First-principles data

Ta3Nb2C5 (C2/m, no. 12) / DFT-PBE / density of states within about 0.2 eV of the Fermi level: 0.337 states/eV per atom
BaLaCu2O6 (P4/mmm) / DFT-PBE (remark: doubtful) / density of states within about 0.2 eV of the Fermi level: 0.351 states/eV per atom